Cu₂HfS₃ (P2₁/m, No. 11) was studied in PBEsol, where its bulk modulus equals 59 GPa.

Within PET-OMAD-S (machine-learned potential), AlGa₂N₃ (Imm2, No. 44) is found to have a bulk modulus of 185 GPa.

Within MACE-MPA-0 (machine-learned potential), Mg₂Hg₃S₄Te (R3m, No. 160) is found to have a bulk modulus of 43 GPa.

Li2MgPbSe3S (P1) was studied in PET-OMAD-S (machine-learned potential), where its bulk modulus equals 31 GPa.

Zr₃HfCu₂ (P4/mmm, No. 123) was studied in PET-OMat-S (machine-learned potential), where its bulk modulus equals 105 GPa.

Within PET-OMat-S (machine-learned potential), CdZn₅S₃Se₃ (P3m1, No. 156) is found to have a bulk modulus of 58 GPa.

Within PET-OMAD-S (machine-learned potential), HgBe₄SSe₄ (R3m, No. 160) is found to have a bulk modulus of 69 GPa.

Within SevenNet-0+D3(BJ) (machine-learned potential), CsRbLiSb (P2₁/m, No. 11) (remark: doubtful: it relaxed to a cell whose proportions differ from the given one's by over 8%) is found to have a bulk modulus of 11 GPa.

Within HSE06+D3(BJ), AgGaP₂Se₆ (C2, No. 5) is found to have a bulk modulus of 36 GPa.

Within PBEsol, W₃Ta (P4/mmm, No. 123) is found to have a bulk modulus of 297 GPa.

Y₄SeS₅ (P1̄, No. 2) was studied in PBEsol, where its bulk modulus equals 56 GPa.

MgZr₃Ti₂ (P4/mmm, No. 123) was studied in EAM (force field), where its bulk modulus equals 103 GPa.

Within HSE06, SrCaZn (P4/nmm, No. 129) is found to have a bulk modulus of 21 GPa.

Within MACE-MPA-0 (machine-learned potential), Zr₆C₅ (C2/m, No. 12) is found to have a bulk modulus of 211 GPa.

LiAgAl₂Te₄ (I4̄, No. 82) was studied in PBEsol, where its bulk modulus equals 38 GPa.

Within HSE06, ZrRhPdAg (Pmmm, No. 47) is found to have a bulk modulus of 174 GPa.

Within MACE-MPA-0 (machine-learned potential), Pb₃GeO₆ (R3̄, No. 148) is found to have a bulk modulus of 116 GPa.

InB₅P₄As₂ (P3m1, No. 156) was studied in PET-OMat-S (machine-learned potential) (remark: doubtful: the cell is unstable against strain in DFT), where its bulk modulus equals 83 GPa.

Within MACE-MPA-0 (machine-learned potential), V6IrNi (Pm-3) is found to have a bulk modulus of 189 GPa.

Ag₄SrP₂ (R3̄m, No. 166) was studied in PBEsol, where its bulk modulus equals 78 GPa.

Within EAM (force field), MoNi₂ (Fd3̄m, No. 227) is found to have a bulk modulus of 157 GPa.

Within MACE-MPA-0 (machine-learned potential), KIn₃Br₄ (Cmmm, No. 65) is found to have a bulk modulus of 18 GPa.

Zn2SnTe2Se2 (P2) was studied in PBEsol, where its bulk modulus equals 38 GPa.

Within PBEsol, Cu5NiCo2 (I4/mmm) is found to have a bulk modulus of 186 GPa.